{"compound": "Al₂Zn₂Ca", "space_group": "I4/mmm, #139", "method": "r2SCAN meta-GGA", "absorption of a small sphere in water (400 to 700 nm) [μm²/μm³]": 13, "absorption of a small sphere in water (700 to 1350 nm) [μm²/μm³]": 7.9}
{"compound": "NbNi2Pd3", "space_group": "Cmmm", "method": "r2SCAN meta-GGA", "absorption of a small sphere in water (400 to 700 nm) [μm²/μm³]": 9.3, "absorption of a small sphere in water (700 to 1350 nm) [μm²/μm³]": 3.2}
{"compound": "CdBa₂", "space_group": "I4/mmm, #139", "method": "r2SCAN+rVV10", "absorption of a small sphere in water (400 to 700 nm) [μm²/μm³]": 42, "absorption of a small sphere in water (700 to 1350 nm) [μm²/μm³]": 7.7}
{"compound": "AgRh₂Mg₆", "space_group": "P3̄m1, #164", "method": "r2SCAN meta-GGA", "absorption of a small sphere in water (400 to 700 nm) [μm²/μm³]": 20, "absorption of a small sphere in water (700 to 1350 nm) [μm²/μm³]": 6.1}
{"compound": "TaZr₅Ge₄", "space_group": "P4/m, #83", "method": "r2SCAN meta-GGA", "absorption of a small sphere in water (400 to 700 nm) [μm²/μm³]": 13, "absorption of a small sphere in water (700 to 1350 nm) [μm²/μm³]": 5.9}
{"compound": "CuPt₂Rh", "space_group": "I4/mmm, #139", "method": "r2SCAN meta-GGA", "absorption of a small sphere in water (400 to 700 nm) [μm²/μm³]": 10, "absorption of a small sphere in water (700 to 1350 nm) [μm²/μm³]": 2.2}
{"compound": "TaSe₃", "space_group": "Pmmn, #59", "method": "r2SCAN+rVV10", "absorption of a small sphere in water (400 to 700 nm) [μm²/μm³]": 10, "absorption of a small sphere in water (700 to 1350 nm) [μm²/μm³]": 8.4}
{"compound": "LaPt3Sb", "space_group": "I4mm", "method": "r2SCAN meta-GGA", "absorption of a small sphere in water (400 to 700 nm) [μm²/μm³]": 15, "absorption of a small sphere in water (700 to 1350 nm) [μm²/μm³]": 5.4}